Calculations on MoWRu2Co4 (Amm2) with MACE-MPA-0 (machine-learned potential) yield an energy of formation of 0.0 eV per atom.
With HSE06, we obtain for YSc<sub>2</sub>GaC (P4/mmm) an energy of formation of -0.7 eV per atom.
With r2SCAN, we obtain for Sc2CoGa (P4/mmm) an energy of formation of -0.6 eV per atom.
Calculations on MgCuGaTe3 (Cm) with HSE06 yield an energy of formation of -0.6 eV per atom.
With PBEsol, we obtain for Mn<sub>6</sub>Ga<sub>2</sub>Al (C2/m) (remark: doubtful) an energy of formation of 0.0 eV per atom.
With r2SCAN, we obtain for Cs<sub>2</sub>MnF<sub>2</sub>Br<sub>4</sub> (I4/mmm) an energy of formation of -2.0 eV per atom.
Calculations on NbCoSi (R-3m) with r2SCAN yield an energy of formation of -0.1 eV per atom.
With SevenNet-l3i5 (machine-learned potential), we obtain for MnAs (Pnma) an energy of formation of -0.3 eV per atom. As measured, MnAs (NiAs type, P63/mmc) has a formation enthalpy of -57.7 kJ/mol (298 K).
Calculations on BaSi<sub>7</sub>P<sub>10</sub> (P1) with r2SCAN-L (remark: doubtful: it includes the strain energy of another functional's geometry) yield an energy of formation of -0.3 eV per atom.
Calculations on Cr<sub>2</sub>Ir<sub>2</sub>CoNi (Pm) with MS2 (remark: doubtful: it includes the strain energy of another functional's geometry) yield an energy of formation of 0.0 eV per atom.
With PBEsol, we obtain for Cd<sub>4</sub>TaNbO<sub>9</sub> (P3c1) an energy of formation of -1.9 eV per atom.
With vdW-DF3-opt2, we obtain for PtAu<sub>4</sub>Li<sub>4</sub> (I4/mmm) (remark: doubtful: it includes the strain energy of another functional's geometry) an energy of formation of -0.5 eV per atom.